Calculated properties

formula & symmetry & method & result \\
\hline
WMn3B4 & Pm & r²SCAN & distance between nearest boron atoms 1.80 Å; Mn–B nearest-neighbor distance 2.17 Å; W–B nearest-neighbor distance 2.27 Å \\
Ti5NbCo6 & Immm & r²SCAN & Ti–Co nearest-neighbor distance 2.57 Å; Nb–Co nearest-neighbor distance 2.63 Å \\
C6H5IO & P21/c & r2SCAN+rVV10 & C–H nearest-neighbor distance 1.08 Å; distance between nearest carbon atoms 1.39 Å; O–I nearest-neighbor distance 2.03 Å \\
Au8ZnAl2 & C2/m & r²SCAN & Au–Al nearest-neighbor distance 2.62 Å; Au–Zn nearest-neighbor distance 2.64 Å \\
IrBi4 & R-3m & r2SCAN+rVV10 & Ir–Bi nearest-neighbor distance 2.81 Å \\
CuAuAl2S4 & I-42m & r²SCAN & Al–S nearest-neighbor distance 2.28 Å; Cu–S nearest-neighbor distance 2.30 Å; Au–S nearest-neighbor distance 2.49 Å \\
Zn2FeWO6 & P21/c & r2SCAN+U & W–O nearest-neighbor distance 1.90 Å; Zn–O nearest-neighbor distance 1.97 Å; Fe–O nearest-neighbor distance 2.00 Å \\
VIr & Cmcm & r²SCAN & distance between nearest vanadium atoms 2.47 Å; V–Ir nearest-neighbor distance 2.54 Å \\
Sr2LaAl2Sb4 & C2/m & r2SCAN+rVV10 & Al–Sb nearest-neighbor distance 2.69 Å; La–Sb nearest-neighbor distance 3.22 Å; Sr–Sb nearest-neighbor distance 3.41 Å \\
Ba3O2 & I41md & r2SCAN+rVV10 & Ba–O nearest-neighbor distance 2.52 Å \\
Np2Rh2In & P4/mbm & r²SCAN & Np–Rh nearest-neighbor distance 2.81 Å; Rh–In nearest-neighbor distance 2.92 Å \\
PdAg3Au4 & I4/mmm & r²SCAN & Ag–Au nearest-neighbor distance 2.87 Å; Pd–Au nearest-neighbor distance 2.87 Å; distance between nearest silver atoms 2.89 Å \\
C4H32Ca3O26P2 & P-1 & r2SCAN+rVV10 & H–O nearest-neighbor distance 0.97 Å; H–C nearest-neighbor distance 1.09 Å; C–O nearest-neighbor distance 1.26 Å; P–O nearest-neighbor distance 1.53 Å; Ca–O nearest-neighbor distance 2.30 Å \\
Hg2As3Br & C2/c & r2SCAN+rVV10 & distance between nearest arsenic atoms 2.43 Å; Hg–As nearest-neighbor distance 2.54 Å; Hg–Br nearest-neighbor distance 3.15 Å \\
HfZrMoPt & F-43m & r²SCAN & Hf–Mo nearest-neighbor distance 2.86 Å; Zr–Pt nearest-neighbor distance 2.86 Å \\
ZrMn10Si2 & P21 & r²SCAN & Mn–Si nearest-neighbor distance 2.39 Å; distance between nearest manganese atoms 2.44 Å; Zr–Mn nearest-neighbor distance 2.90 Å \\